Simulation summary

At the r2SCAN shifted to the HSE06 gap level, MnGeOSe in P2_1/c shows a refractive index at 589 nm (along b) of 2.95, a refractive index at 589 nm (at 10° from c) of 3.22 and a refractive index at 589 nm (at 21° from a) of 3.47.
At the r2SCAN shifted to the HSE06 gap level, Na2PdPtO4 in P2/m shows a refractive index at 589 nm (at 25° from a) of 2.11, a refractive index at 589 nm (along b) of 2.51 and a refractive index at 589 nm (at 51° from c) of 2.64.
According to r2SCAN shifted to the HSE06 gap, BaZnAlF7 in P2_1/c has a refractive index at 589 nm (at 30° from a) of 1.48, a refractive index at 589 nm (at 35° from c) of 1.49 and a refractive index at 589 nm (along b) of 1.49.
According to r2SCAN+rVV10 shifted to the HSE06 gap, C9H8N2O in P-1 has a refractive index at 589 nm (at 55° from a) of 1.55, a refractive index at 589 nm (at 17° from c) of 1.96 and a refractive index at 589 nm (at 36° from a) of 2.39.